Computed values

CoRhZnZr (space group F-43m, cubic) by DFT (r2SCAN) → Curie-Weiss temperature θ_CW -266 K
AgIrPd2Sc4 (space group R-3m, rhombohedral) by DFT (r2SCAN) → V_zz(Ir) 5.29 ×10²¹ V/m², Ir quadrupolar asymmetry parameter η_Q 0.00, magnitude of the Ir quadrupole coupling constant 104 MHz, max. NQR freq. (Ir) 52.1 MHz
niobium triiodide (space group C2/c, monoclinic) by r²SCAN+rVV10 → atomic volume 36.4 Å^3/atom
PtSSn (space group Pca21, orthorhombic) by GW (G0W0@r²SCAN) → calculated minimum vertical gap between the valence and conduction bands 1.12 eV, calculated E_g (with SOC) 0.89 eV, calculated E_g^dir (with SOC) 1.12 eV